Simulation summary

r²SCAN predicts that In9Ni4Tb11 in Cmmm has a states at the Fermi level of 0.50 per eV per atom.

r²SCAN predicts that LaSb2O6 in P-31m has a mean Bader charge (La) of 2.28 e, a mean Bader charge (Sb) of 2.76 e and a mean Bader charge (O) of -1.30 e.